First-principles data

the reaction Rh(EtCp)(chd)* → Rh(chd)* + (EtCp)* on Rh(111) precovered with 10.2 H per nm², 1.57 nm² cell, chd: 1,3-cyclohexadiene by rev-vdW-DF2 (remark: this method missed its lab check on clean surfaces' barriers; the clean surface's value is doubtful; DFT didn't follow the whole path; the saddle is mainly another motion than the bond's breaking) -> transition-state destabilisation relative to the clean surface, both energies referenced to the gas (positive = less stable) 0.39 eV
the reaction SiHCl3* → SiCl3* + H* on Si-terminated MnP-type RhSi(011) (axes b < a < c) precovered with 10.1 F per nm², 1.58 nm² cell by optB88-vdW//rev-vdW-DF2 (remark: the same calculation in rev-vdW-DF2 missed its lab check on clean surfaces' barriers; the layer has a lower arrangement that the search missed; the surface itself rearranges; counts from the reactant's rearranged layer; the top may be too high, as its layer is in a higher form than the reactant's; may include a further rebuilding of the surface; it binds differently on the clean surface) -> transition-state destabilisation relative to the clean surface, both energies referenced to the gas (positive = less stable) 0.69 eV
Al(CH3)2Cl* → Al(CH3)Cl* + CH3* on Cp-precovered (3.7 nm⁻²) Al/Ni-terminated NiAl(110), slab area 1.64 × 10⁻¹⁴ cm² per cell by rev-vdW-DF2 (remark: this method missed its lab check on clean surfaces' barriers; it binds differently on the clean surface; the clean surface's cell may differ in width) -> transition-state destabilisation relative to the clean surface, both energies referenced to the gas (positive = less stable) 1.16 eV
reaction Cu(Me-amd)* → Cu(CH3NC(CH3)NCH2)* + H* on Al-terminated θ-CuAl2(001) precovered with 21.9 Cu per nm², 1.46 nm² cell, Me-amd: N,N'-dimethylacetamidinate by rev-vdW-DF2 (remark: this method missed its lab check on clean surfaces' barriers; the layer has a lower arrangement that the search missed; the surface itself rearranges; counts from the reactant's rearranged layer; the top may be too high, as its layer is in a higher form than the reactant's; the layer is metastable; the clean surface was searched harder than the layer; the clean surface's value is doubtful) -> transition-state destabilisation relative to the clean surface, both energies referenced to the gas (positive = less stable) 0.62 eV
SiCl4* → SiCl3* + Cl* on Ru/Si-terminated RuSi(110) (CsCl-type) with 14.4 Si per nm² already adsorbed, slab area 0.97 × 10⁻¹⁴ cm² per cell by RPBE//rev-vdW-DF2 (remark: DFT didn't follow the whole path; the clean surface's value is doubtful; it binds differently on the clean surface) -> transition-state destabilisation relative to the clean surface, both energies referenced to the gas (positive = less stable) -0.15 eV
Si3H8* + Cl* → SiH3SiH2SiH2* + HCl* step on Si-terminated MoSi2(112) (tetragonal phase) at 8.1 nm⁻² Cl precoverage, slab area 1.24 × 10⁻¹⁴ cm² per cell by r²SCAN+rVV10//rev-vdW-DF2 (remark: the same calculation in rev-vdW-DF2 missed its lab check on clean surfaces' barriers; the layer has a lower arrangement that the search missed; the barrier may be too high, as the path starts above the reactants' lowest state; the surface itself rearranges; the layer rearranges into a higher form than its reference, and a lower one may exist; may include a further rebuilding of the surface) -> transition-state destabilisation relative to the clean surface, both energies referenced to the gas (positive = less stable) 1.88 eV
dissociation of adsorbed CH3CH(CH3)OH into CH3CH(CH2)OH* and H* on Ru(0001) bearing 1.3 2,4-dimethylpentadienyl per nm², 1.59 nm² cell, dmpd: 2,4-dimethylpentadienyl by rev-vdW-DF2 (remark: this method missed its lab check on clean surfaces' barriers; the clean surface's cell may differ in width) -> transition-state destabilisation relative to the clean surface, both energies referenced to the gas (positive = less stable) 0.23 eV
surface reaction SiH2I2* → SiHI2* + H* over IrSi(011), Si-terminated, axes b < a < c, with a preadsorbed Ir density of 19.1 per nm², slab area 1.57 × 10⁻¹⁴ cm² per cell by rev-vdW-DF2 (remark: this method missed its lab check on clean surfaces' barriers; the saddle has no imaginary mode on a rigid slab; the surface itself rearranges; the clean surface's value is doubtful) -> transition-state destabilisation relative to the clean surface, both energies referenced to the gas (positive = less stable) -0.64 eV
loss of one O atom from adsorbed N2O to the Ir(111) surface, leaving N2* and O*, at a chlorine precoverage of 7.8 atoms per nm², slab area 1.03 × 10⁻¹⁴ cm² per cell by RPBE//rev-vdW-DF2 (remark: the layer rearranges into a higher form than its reference, and a lower one may exist; the search may have missed a lower arrangement of the layer; it binds differently on the clean surface) -> transition-state destabilisation relative to the clean surface, both energies referenced to the gas (positive = less stable) 1.18 eV
H loss from Si3H8* to give SiH3SiHSiH3* and H* on the Si-terminated (111) facet of NiSi2 already carrying 15.6 Ni adatoms per nm², slab area 1.15 × 10⁻¹⁴ cm² per cell by RPBE//rev-vdW-DF2 (remark: the barrier may be far too high, as the path may not begin at the reactant's lowest pose; it binds differently on the clean surface) -> transition-state destabilisation relative to the clean surface, both energies referenced to the gas (positive = less stable) -2.24 eV
reaction Ni(CH2CHCH2)(Cp)* → Ni(CH2CHCH2)* + (Cp)* on Ni/Si-terminated NiSi(111) precovered with 3.5 CH3 per nm², slab area 1.16 × 10⁻¹⁴ cm² per cell by rev-vdW-DF2 (remark: this method missed its lab check on clean surfaces' barriers; the barrier may be far too high, as the path may not begin at the reactant's lowest pose; the layer rearranges into a higher form than its reference, and a lower one may exist; the clean surface was searched harder than the layer; the clean surface's value is doubtful; it binds differently on the clean surface) -> transition-state destabilisation relative to the clean surface, both energies referenced to the gas (positive = less stable) 1.07 eV
the reaction Mo(CH2CHCH2)Cp(CO)2* → Mo(CH2CHCH2)(CO)2* + (Cp)* on Mo(321) precovered with 10.8 H per nm², 1.67 nm² cell by rev-vdW-DF2 (remark: this method missed its lab check on clean surfaces' barriers; the barrier may be too high, as the path starts above the reactants' lowest state; the clean surface was searched harder than the layer) -> transition-state destabilisation relative to the clean surface, both energies referenced to the gas (positive = less stable) 2.54 eV